{"compound": "Ni4GaAl3", "space_group": "P4/mmm", "method": "DFT (r2SCAN)", "density of electronic states g(E) within roughly 0.2 eV on either side of the Fermi level [states/eV per atom]": 0.422}
{"compound": "Pt₇Ni", "space_group": "Fm3̄m, cubic", "method": "MACE-MPA-0 (machine-learned potential)", "remark": "without LO-TO splitting", "top zone-centre optical mode [1/cm]": 198}
{"compound": "CaZn₇O₈", "space_group": "P3m1, trigonal", "system": "biaxially strained by +1.5% in the (101̄0) plane", "method": "SevenNet-l3i5 (machine-learned potential)", "average volume per atom [Å³/atom]": 13.2}
{"compound": "TaV₃C₄", "space_group": "Pm3̄m, cubic", "method": "DFT (r2SCAN)", "density of electronic states g(E) within roughly 0.2 eV on either side of the Fermi level [states/eV per atom]": 0.533}
{"compound": "KCu₂As₂", "space_group": "I4/mmm, tetragonal", "method": "PET-OMat-S (machine-learned potential)", "heat of formation [eV/atom]": -0.19}
{"compound": "CdSn₂Se₂Te", "space_group": "P3m1, trigonal", "system": "biaxially strained by +3% in the (0001) plane", "method": "DFT (r2SCAN)", "lowest ω_opt(Γ) (< 0 if imaginary) [1/cm]": -46.54}
{"compound": "Na₂SeO₄", "space_group": "I4̄2m, tetragonal", "method": "GLLB-SC", "theoretical E_gap [eV]": 7.86}
{"compound": "Ti₄BO", "space_group": "P2/m, monoclinic", "method": "DFT (PBEsol)", "mass per unit volume [g/cm3]": 4.729, "average nearest-neighbor distance ⟨dNN⟩ [Å]": 2.114, "unit-cell edge length a [Å]": 4.817, "lattice constant b [Å]": 2.999, "unit cell dimension c [Å]": 5.314, "lattice angle β of the conventional cell [degrees]": 93.22}